1. B at the Σ3 (111)[1-10] symmetric tilt grain boundary (coherent twin) in fcc Cu, interstitial, 1.51 solute atoms per nm²: PBEsol + Landauer transport (remark: the same calculation in r2SCAN missed its lab check on pure metals' clean boundaries; the solute hardly binds there; the solute's site lies off the boundary plane; may not be converged) specific resistance added to the clean boundary's 0.0938 fΩ m², specific resistance 0.120 fΩ m², mean electron reflection probability 11.8 %, Landauer conductance per area 0.9834 ×10¹⁵ S/m²
2. Co substituting for Si at the Σ3 (112)[1-10] symmetric tilt grain boundary in fluorite CoSi2, 2.89 solute atoms per nm²: LDA + Landauer transport (remark: the same calculation in r2SCAN missed its lab check on pure metals' clean boundaries; what a magnetic solute adds depends strongly on the functional; the functionals differ on the solute's moment; may not be converged; its magnetic state is unsure) specific resistance added to the clean boundary's 0.45 fΩ m², specific resistance 2.04 fΩ m², mean electron reflection probability 62.6 %, Landauer conductance per area 0.3071 ×10¹⁵ S/m²
3. P replacing Ti at the (113) twin boundary of C54-type TiSi2, solute coverage 1.4 nm⁻², axes a < b < c: LAK + Landauer transport (remark: the same calculation in r2SCAN missed its lab check on pure metals' clean boundaries; may not be converged) specific resistance added to the clean boundary's 0.5 fΩ m², specific resistance 2.16 fΩ m², mean electron reflection probability 56.6 %, Landauer conductance per area 0.2622 ×10¹⁵ S/m²
4. Mg at the Σ11 (113)[1-10] symmetric tilt grain boundary in fcc Ir, substituting for Ir, 1.17 solute atoms per nm²: PBEsol + Landauer transport (remark: the same calculation in r2SCAN missed its lab check on pure metals' clean boundaries; may not be converged) specific resistance added to the clean boundary's 0.093 fΩ m², specific resistance 0.372 fΩ m², mean electron reflection probability 43.3 %, Landauer conductance per area 1.164 ×10¹⁵ S/m²
5. Ru segregated to the Σ17 (530)[001] symmetrical tilt grain boundary in body-centered cubic Mo, solute in place of Mo, solute density per area 3.46 nm⁻²: r2SCAN + Landauer transport (remark: this method missed its lab check on pure metals' clean boundaries; the solute changed the boundary's structure; may not be converged) specific resistance added to the clean boundary's -0.066 fΩ m², specific resistance 0.795 fΩ m², mean electron reflection probability 48.8 %, Landauer conductance per area 0.6140 ×10¹⁵ S/m²
6. Ru-site Cl in the Σ5 (210)/[001] symmetric tilt GB of RuAl with the CsCl structure, boundary loaded with 0.84 solute atoms per nm²: PBEsol + Landauer transport (remark: the same calculation in r2SCAN missed its lab check on pure metals' clean boundaries; may not be converged) specific resistance added to the clean boundary's 0.23 fΩ m², specific resistance 1.93 fΩ m², mean electron reflection probability 72.0 %, Landauer conductance per area 0.3739 ×10¹⁵ S/m²
7. Cl-decorated (10-11)[1-210] symmetric tilt grain boundary in hcp Ru, solute in place of Ru, solute density per area 7.6 nm⁻²: PBEsol + Landauer transport (remark: the same calculation in r2SCAN missed its lab check on pure metals' clean boundaries; the solute changed the boundary's structure; may not be converged) specific resistance added to the clean boundary's 0.442 fΩ m², specific resistance 0.725 fΩ m², mean electron reflection probability 54.0 %, Landauer conductance per area 0.7440 ×10¹⁵ S/m²
8. S at the Σ5 [001] symmetric tilt grain boundary with (210) boundary plane in fcc Rh, interstitially segregated, 6.19 solute atoms per square nanometre: r2SCAN + Landauer transport (remark: this method missed its lab check on pure metals' clean boundaries; the solute changed the boundary's structure; may not be converged) specific resistance added to the clean boundary's 0.544 fΩ m², specific resistance 0.852 fΩ m², mean electron reflection probability 66.7 %, Landauer conductance per area 0.7831 ×10¹⁵ S/m²